Formula & Method & Remark & Log10 of the rate constant in cm³ molecule⁻¹ s⁻¹ (100 °C, high-pressure limit) & Log10 of the rate constant in cm³ molecule⁻¹ s⁻¹ (200 °C, high-pressure limit) & Log10 of the rate constant in cm³ molecule⁻¹ s⁻¹ (300 °C, high-pressure limit) & Log10 of the rate constant in cm³ molecule⁻¹ s⁻¹ (400 °C, high-pressure limit) \\
\hline
the gas-phase oxidative addition RuCl2(CO)2 + H2O → RuH(OH)Cl2(CO)2 & transition-state theory with Eckart tunneling on PW6B95-D3(BJ)//ωB97X-D3(BJ) & the same calculation in ωB97M-V missed its lab check on rates; may be far slower at low pressure; the pair may be trapped as a complex & -32.4 & -28.4 & -25.7 & -23.8 \\